Formula	Symmetry	System	Theory	Result
SrPbV2O8	P-3	on the lattice of SrGeV2O8	PBEsol+DMFT	largest long-lived d-shell local moment in the paramagnetic state 0.000 μB; largest equal-time local magnetic moment of any d shell 1.479 μB
monoclinic ordered TiS0.5Se0.5Te	C2	on the lattice of Sn2SSeTe2	PBEsol+DMFT	largest long-lived d-shell local moment in the paramagnetic state 0.000 μB; largest equal-time local magnetic moment of any d shell 1.530 μB
orthorhombic WPdPt	Cmcm	+3.6% biaxial strain in the (100) plane	PBEsol+DMFT	largest long-lived d-shell local moment in the paramagnetic state 0.018 μB; largest equal-time local magnetic moment of any d shell 0.794 μB; quasiparticle mass enhancement 1.017
rhombohedral La2TiInO6	R-3	-	PBEsol+DMFT	largest long-lived d-shell local moment in the paramagnetic state 0.919 μB; largest equal-time local magnetic moment of any d shell 1.328 μB
tetragonal Sr2NiZnN	P4/mmm	-	PBEsol+DMFT	largest long-lived d-shell local moment in the paramagnetic state 0.000 μB; largest equal-time local magnetic moment of any d shell 0.638 μB; quasiparticle mass enhancement 1.004
MoCuFeAl	P4mm	-	PBEsol+DMFT	largest long-lived d-shell local moment in the paramagnetic state 0.246 μB; largest equal-time local magnetic moment of any d shell 1.776 μB; quasiparticle mass enhancement 1.247
tetragonal ordered Hf0.5Ti0.5SiS4	I-4m2	-	PBEsol+DMFT	largest long-lived d-shell local moment in the paramagnetic state 0.028 μB; largest equal-time local magnetic moment of any d shell 1.473 μB
orthorhombic Nb2InB2	Cmmm	-	PBEsol+DMFT	largest long-lived d-shell local moment in the paramagnetic state 0.099 μB; largest equal-time local magnetic moment of any d shell 1.703 μB; quasiparticle mass enhancement 1.094
monoclinic Mg6Zr2NbPb3	C2/m	-	PBEsol+DMFT	largest long-lived d-shell local moment in the paramagnetic state 0.539 μB; largest equal-time local magnetic moment of any d shell 1.902 μB; quasiparticle mass enhancement 1.171
cubic ScWV4	F-43m	-	PBEsol+DMFT	largest long-lived d-shell local moment in the paramagnetic state 0.360 μB; largest equal-time local magnetic moment of any d shell 1.914 μB; quasiparticle mass enhancement 1.234
3R-MoS2	R3m	+2.4% shear strain between [1-100] and [0001]	PBEsol+DMFT	largest long-lived d-shell local moment in the paramagnetic state 0.000 μB; largest equal-time local magnetic moment of any d shell 1.719 μB
tetragonal ordered Ti2CoAl2.5Ga0.5	I4/mmm	-	PBEsol+DMFT	largest long-lived d-shell local moment in the paramagnetic state 0.296 μB; largest equal-time local magnetic moment of any d shell 1.659 μB; quasiparticle mass enhancement 1.393